Computed values

| Compound | Symmetry | Method | Formation energy of a 5 nm particle, from slabs that a learned potential relaxed and DFT didn't [eV per atom] |
|---|---|---|---|
| hexagonal Fe6GeSb3 | P63/m | r2SCAN, with faces that a learned potential relaxed and DFT didn't | 0.229 |
| BaPdCu | Imma | r2SCAN+rVV10, with faces that a learned potential relaxed and DFT didn't | -0.160 |